Calculated properties

Y2CI2 in R-3m was studied in PET-OMAD-S+D3(BJ) (machine-learned potential), where its bulk modulus B<sub>0</sub> equals 43 GPa.
NiCs<sub>2</sub>Cl<sub>5</sub> in I4mm was studied in SOGGA, where its bulk modulus B<sub>0</sub> equals 11 GPa.
YbLaSeS<sub>2</sub> in Cmc2<sub>1</sub> was studied in PBEsol, where its bulk modulus B<sub>0</sub> equals 78 GPa.
SrBaSH<sub>2</sub> in C2/m was studied in r2SCAN, where its bulk modulus B<sub>0</sub> equals 39 GPa.
Within MACE-MPA-0 (machine-learned potential), ordered Hf<sub>0.5</sub>Zr<sub>0.5</sub>Ga in I4<sub>1</sub>md is found to have a bulk modulus B<sub>0</sub> of 107 GPa.
CdZn<sub>5</sub>S<sub>2</sub>SeTe<sub>3</sub> in Cm was studied in PET-OMat-S (machine-learned potential), where its bulk modulus B<sub>0</sub> equals 49 GPa.
Ir<sub>2</sub>TaZr in P4/mmm was studied in PBEsol, where its bulk modulus B<sub>0</sub> equals 236 GPa.
Within SevenNet-l3i5 (machine-learned potential), CuSc<sub>3</sub>Mg<sub>2</sub> in P4/mmm is found to have a bulk modulus B<sub>0</sub> of 53 GPa.